Within r2SCAN ΔSCF on r2SCAN+rVV10 geometries, a surface Ir atom (bonded to 9 Ir, and to N and Ti of the adsorbate; 0.2 Å above the adsorbate-free surface's top heavy atom) beside intact adsorbed Ti(NMe2)4 on Ir(111) (clean surface) (coverage 0.98 × 10¹⁴ cm⁻²) (remark: its lab check passed, but had no case like this) is found to have a core-level Ir 4f7/2 binding energy (from the Fermi level, calibrated to one measured line) of 60.67 eV, a core-level Ir 4f7/2 binding-energy shift (relative to the substrate's own line) of -0.13 eV, an initial-state part of the Ir 4f7/2 shift (relative to the substrate's own line) of -0.27 eV and a final-state (screening) part of the Ir 4f7/2 shift (relative to the substrate's own line) of 0.14 eV.